Simulation summary

At the MACE-MPA-0 (machine-learned potential) level, Mo$_3$Ru$_2$Cu$_3$ (No. 155) shows a formation enthalpy of 0.3 eV atom⁻¹.

At the DFT (r2SCAN) level, Cu$_2$Ga$_3$Sn (No. 65) shows a formation enthalpy of 0.2 eV atom⁻¹.

According to BEEF-vdW, SrBa$_2$YTe$_4$ (No. 10) has a volume per atom of 39 Å^3/atom.

According to rVV10, C$_{14}$H$_{12}$O$_8$S$_4$ (No. 2) ((001) biaxial strain, ε = -1%) has a theoretical direct gap E$_g$,dir of 0.703 eV.

According to SevenNet-l3i5 (machine-learned potential), KInI$_3$ (No. 148) has a C$_{44}$ of 5.39 GPa, a polycrystalline Poisson's ratio ν (Hill average) of 0.314, a longitudinal sound speed in the polycrystalline material of 1.880 km s⁻¹, a v$_t$ (polycrystal) of 0.979 km s⁻¹ and a Debye temperature derived from elastic moduli of 89.81 K.

At the r2SCAN+D3(BJ) level, TeAsBr (No. 156) shows a theoretical direct gap E$_g$,dir of 1.186 eV.

According to r2SCAN+D3(BJ), C$_{14}$H$_{14}$N$_4$O$_6$ (No. 2) (uniaxial strain ε = -1.2% along [010]) has an elastic strain energy of 0.074 meV per atom and a uniaxial tensile stress (negative in compression) of -0.206 GPa.

At the DD-RSH-CAM level, GaNbF$_8$ (No. 38) (at the lattice parameters of InNbF$_8$) shows a theoretical direct gap E$_g$,dir of 9.121 eV and an optical transition energy (median) of 16.32 eV.

According to DFT (PBEsol), MnPtGe (P63/mmc) has a longitudinal sound speed in the polycrystalline material of 4.051 km s⁻¹, a v$_t$ (polycrystal) of 1.765 km s⁻¹ and a Debye temperature derived from elastic moduli of 243.7 K.

According to rMS-RPBEl, Nb2Si3C5 (I-4m2) (remark: doubtful: it includes the strain energy of another functional's geometry) has a formation enthalpy of 0.0 eV atom⁻¹.

At the PET-OMat-S (machine-learned potential) level, Zr2Cu2GeSiSb2 (P-4m2) shows a K$_0$ of 103 GPa.

According to rev-vdW-DF2, TaMo$_4$Se$_{10}$ (No. 1) has a theoretical band gap of 0.0 eV.

At the SCAN0 level, strontium nickelate (No. 186) ((11$\bar{2}$0) biaxial strain, ε = -1.5%) shows a theoretical direct gap E$_g$,dir of 4.233 eV.

At the DFT (PBEsol) level, Mg$_3$CdZn$_3$O$_7$ (No. 160) ((0001) biaxial strain, ε = +2.4%) shows a hole conductivity effective mass (directional harmonic mean) of 0.597 m₀, an elastic strain energy of 9.509 meV per atom and a mean in-plane stress (negative in compression) of 5.130 GPa.

According to MACE-MPA-0 (machine-learned potential), CoPt2Cu2 (P-3m1) has a C$_{44}$ of 61.87 GPa, a polycrystalline Poisson's ratio ν (Hill average) of 0.327, a longitudinal sound speed in the polycrystalline material of 4.602 km s⁻¹, a v$_t$ (polycrystal) of 2.334 km s⁻¹ and a Debye temperature derived from elastic moduli of 325.8 K.

At the rVV10 level, Zr$_3$Rh$_2$Ga$_4$ (No. 174) (pressure: 8 GPa) shows an electronic density of states near the Fermi level (within about 0.2 eV) of 0.325 states/eV per atom.

At the PET-OMat-S (machine-learned potential) level, La$_4$Au$_3$Ga (No. 25) (remark: without LO-TO splitting) shows an ω$_{max}$(Γ) of 137 cm^-1.

At the DFT-LDA level, Zr4GaSi (I422) shows an electronic density of states near the Fermi level (within about 0.2 eV) of 0.788 states/eV per atom.

At the PBEsol+DMFT level, Ru$_6$CoNi$_3$ (No. 99) shows a largest long-lived d-shell local moment in the paramagnetic state of 0.523 Bohr magnetons, a largest unscreened (instantaneous) d-shell local moment of 1.584 Bohr magnetons and a quasiparticle mass enhancement of 1.454.

At the PET-OMAD-S (machine-learned potential) level, V$_2$W$_2$Mo$_3$ (No. 12) ((001) biaxial strain, ε = -0.75%) shows an elastic strain energy of 2.083 meV per atom and a mean in-plane stress (negative in compression) of -3.001 GPa.

According to LAK, Al$_4$As$_3$Sb (No. 160) (+2% [0001] uniaxial strain, lateral dimensions fixed) (remark: doubtful) has an electron band mass of 0.13 m₀.

At the DFT (r2SCAN) level, WMn$_4$ (No. 87) shows a magnetization M of 1.2 μ_B/atom.

According to DFT (PBEsol), Pd2GeSi (Pmma) has a theoretical band gap of 0.0 eV.

At the DFT-LDA level, CuSiS$_2$Se (No. 12) (remark: doubtful: it includes the strain energy of another functional's geometry) shows a formation enthalpy of -0.4 eV atom⁻¹.